DFT results

TiAl3-type VPt3 by HSE06+D3 -> lattice constant a 3.821 Å, lattice constant c 7.765 Å; vs experimental value: a = 3.86 Å (TiAl3 type (DO22))